Calculated properties

a-InGaZnO4 (6.9 OH/nm²), band of the O-H stretch of OH bonded to two Zn (one mode per cell) at the reacting site before the step O-H* + Si(OEt)4 → O-Si(OEt)3* + EtOH, 1.2 nm² surface cell by rev-vdW-DF2 (remark: not checked against measurements; one small patch, and a learned potential made the glass) => infrared intensity (per cell, field normal to the surface) 14 km/mol
α-cristobalite SiO2(101) with 4.9 single silanols per nm², band of the wag of CH2 bonded to two C (one mode per cell) at the reacting site after the step O-H* + Si(nPr)Cl3 → O-Si(nPr)Cl2* + HCl, 1.6 nm² cell by rev-vdW-DF2 (remark: not checked against measurements; the product may have lower forms) => infrared intensity (per cell, field normal to the surface) 0.1 km/mol
H-terminated Si(100)-(2×1) (one H per dimer atom), band of the skeletal bend at N bonded to two C and Hf (mixed with the skeletal bend at Hf bonded to three N and Si; the 3rd highest in wavenumber of 3 such; 2 modes per cell) at the reacting site after the step Si-H* + Hf(NEt2)4 → Si-Hf(NEt2)3* + HNEt2, 1.2 nm² surface cell by DFT-PBEsol (remark: not checked against measurements; the product may have lower forms) => infrared intensity (per cell, field normal to the surface) 2.4 km/mol
GaN(10-10) with 1 ML NH2 atop surface Ga and 1 ML H atop surface N (one per site), band of the bend of NH bonded to three Ga (the higher in wavenumber of 2 such; one mode per cell) at the reacting site before the step N-H* + SiMe3(NMe2) → N-SiMe3* + HNMe2, 1.0 nm² surface cell by DFT-PBEsol (remark: not checked against measurements) => infrared intensity (per cell, field normal to the surface) 0.0 km/mol
OH-terminated α-Al2O3(0001) with 15.3 bridging OH nm⁻², band of the bend of OH bonded to two Al and Hf (the lower in wavenumber of 2 such; 2 modes per cell) at the reacting site before the step O-H* + O-Hf(OH)3* → (O)2Hf(OH)2* + H2O (earlier: HfCl4 binds at O-H and loses Cl as HCl, then H2O replaces the grafted group's Cl with OH, releasing HCl (three times)), 1.4 nm² surface cell by DFT-PBEsol (remark: not checked against measurements; less sure, as it couples to atoms that were held; rough, from few k-points) => infrared intensity (per cell, summed over both in-plane directions) 830 km/mol
bare cobalt (0001) substrate, band of the Co-O stretch of O bonded to three Co and Mo (mixed with the Mo-O stretch of O bonded to three Co and Mo; one mode per cell) at the reacting site after the step MoOCl4 → MoOCl3* + Cl*, 0.8 nm² surface cell by rev-vdW-DF2 (remark: not checked against measurements; the product may have lower forms) => infrared intensity (per cell, field normal to the surface) 1.0 km/mol
hydroxylated (-111) face of monoclinic-phase HfO2 with singly coordinated OH at 2.3 nm⁻² and bridging OH at 2.3 nm⁻², band of the skeletal bend at CH bonded to two C and Ru (mixed with the antisymmetric Ru-C stretch of CH bonded to two C and Ru; one mode per cell) at the reacting site after the step O-H* + Ru(EtCp)(dmpd) → O-Ru(EtCp)* + Hdmpd (dmpd = 2,4-dimethylpentadienyl), 1.3 nm² surface cell by r2SCAN+rVV10 (remark: not checked against measurements; the product may have lower forms) => infrared intensity (per cell, field normal to the surface) 7.5 km/mol
bare iridium (111) substrate, band of the rock of CH3 bonded to N (the 2nd highest in wavenumber of 4 such; one mode per cell) at the reacting site after the step Hf(NMe2)4 → Hf(NMe2)3* + NMe2*, 1.0 nm² surface cell by DFT-PBEsol (remark: not checked against measurements; the product may have lower forms) => infrared intensity (per cell, field normal to the surface) 0.3 km/mol
bare platinum (111) substrate, band of the Pt-O stretch of O bonded to Pt and Ru (mixed with the symmetric Pt-O stretch of O bonded to three Pt; 2 modes per cell) at the reacting site after the step RuO4 → RuO3* + O*, 1.1 nm² surface cell by rev-vdW-DF2 (remark: not checked against measurements; the product may have lower forms) => infrared intensity (per cell, field normal to the surface) 2.1 km/mol
hydroxyl-covered (0001) facet of hexagonal-phase La2O3 (10.0 OH/nm²), band of the O-H stretch of weakly hydrogen-bonded OH bonded to three La (2 modes per cell) at the reacting site after the step O-H* + MoO2Cl2 → O-MoO2Cl* + HCl, 1.2 nm² surface cell by rev-vdW-DF2 (remark: not checked against measurements; one of several forms of this termination; the product may have lower forms) => infrared intensity (per cell, field normal to the surface) 33 km/mol
bare tungsten (110) substrate, band of the symmetric C-H stretch of CH3 bonded to C (2 modes per cell) at the reacting site after the step Ru(dmbd)(CO)3 → Ru(dmbd)(CO)2* + CO* (dmbd = 2,3-dimethylbutadiene), 1.1 nm² surface cell by DFT-PBEsol (remark: not checked against measurements; the product may have lower forms) => infrared intensity (per cell, field normal to the surface) 1.8 km/mol
bare Mo(110), band of the symmetric C-H stretch of CH3 bonded to Si (one mode per cell) at the reacting site before the step Cl* + SiMe3* → SiMe3Cl (earlier: SiMe3Cl dissociates at its bond to Cl), 1.1 nm² cell by DFT-PBEsol (remark: not checked against measurements) => infrared intensity (per cell, field normal to the surface) 6.1 km/mol
(0001) surface of β-Si3N4 bearing 6.0 NH2 and 6.0 NH per square nanometer, band of the Si-N stretch of NH2 bonded to Si (2 modes per cell) at the reacting site after the step N-H* + HfCp(NMe2)3 → N-Hf(C5H5)(NMe2)2* + HNMe2, 1.5 nm² surface cell by DFT-PBEsol (remark: not checked against measurements; the product may have lower forms; rough, from few k-points) => infrared intensity (per cell, summed over both in-plane directions) 230 km/mol
Ru(0001) + 1/4 ML O (hcp hollows, 2×2), band of the skeletal bend at N bonded to two C and two Ru (mixed with the motion of the slab's own bonds; the 3rd highest in wavenumber of 3 such; one mode per cell) at the reacting site after the step Ti(NMe2)4 → Ti(NMe2)3* + NMe2*, 1.0 nm² surface cell by DFT-PBEsol (remark: not checked against measurements; the product may have lower forms) => infrared intensity (per cell, field normal to the surface) 0.3 km/mol
OH-terminated monoclinic ZrO2(-111) (4.5 bridging OH nm⁻²), band of the O-H stretch of OH bonded to Hf and Zr (one mode per cell) at the reacting site after the step O-HfCl3* + H2O → O-HfCl2(OH)* + HCl (earlier: HfCl4 binds at O-H and loses Cl as HCl), 1.3 nm² surface cell by rev-vdW-DF2 (remark: not checked against measurements; the product may have lower forms) => infrared intensity (per cell, field normal to the surface) 1.7 km/mol
bare copper (111) substrate, band of the C-C stretch of CH bonded to two C (mixed with the C-C stretch of CH bonded to two C and Cu; the 2nd highest in wavenumber of 3 such; one mode per cell) at the reacting site after the step aniline → NHPh* + H* (aniline dissociates at a bond to H), 0.9 nm² surface cell by DFT-PBEsol (remark: not checked against measurements; the product may have lower forms) => infrared intensity (per cell, field normal to the surface) 0.1 km/mol